{"formula": "titanite-type CaAlSiO4F", "xc": "r2SCAN", "magnitude of e²qQ/h at the Al site [MHz]": 8.01, "maximum aluminum nuclear quadrupole resonance (NQR) frequency [MHz]": 2.32, "EFG Vzz (Si) [×10²¹ V/m²]": -0.73, "EFG asymmetry (Si)": 0.67, "EFG Vzz (F) [×10²¹ V/m²]": 8.73, "EFG asymmetry (F)": 0.58}